Simulation summary

When a Si atom (bonded to 3 C and N; one of 2 alike) of intact adsorbed SiMe3(NHSiMe3) on dried a-SiO₂ with strained, exposed Si atoms and 1.4 free OH groups per nm² (0.69 nm⁻² coverage) is calculated with PBEsol ΔSCF on r2SCAN+rVV10 geometries (remark: its lab check passed, but had no case like this; one small patch, and a learned potential made the glass; the surface is metastable, as it has a lower form), the Si 2p3/2 core-level binding energy (CLBE, from the surface's pre-adsorption vacuum level, aligned to one measured peak) is 107.07 eV and the Si 2p3/2 BE shift from the substrate signal is -1.50 eV.
We ran PBEsol ΔSCF on r2SCAN+rVV10 geometries on a surface Si atom (bonded to 3 Si, and to O of the adsorbate; 0.1 Å above the adsorbate-free surface's top heavy atom) beside reacted acetylacetone (enol) (turned into C5H9O2 (with H from the slab, on Si)) on hydrogen-passivated Si(110) surface with one H per outermost Si atom (0.80 nm⁻² coverage) (remark: other products may be lower) and found that its Si 2p3/2 core-level binding energy (CLBE, from the surface's pre-adsorption vacuum level, aligned to one measured peak) is 104.79 eV and its Si 2p3/2 BE shift from the substrate signal is 0.76 eV.